First-principles data

HSE06 run on wurtzite ZnO (P63mc), S on O's site next to S on O's site, charge +1, spin 1/2, about Cs symmetry, nucleus: Zn with 3 O at 1.94 to 1.95 Å and 1 S at 2.28 Å, 2.28 Å from the atom with the most spin, mean of 2 alike (remark: this charge is never the stable one; the isotropic part lacks core polarization) finished: a_iso(⁶⁷Zn) = -6.44 MHz, ⁶⁷Zn dipolar hyperfine coupling T (A∥ = a_iso + 2T) = -0.56 MHz